Simulation summary

NbReS3Se (space group P3m1); vdW-DF; magnetic moment: 0.1 μB per atom
AsAu2Mg2Sb (space group P3m1); PBEsol; calculated band gap: 0.0 eV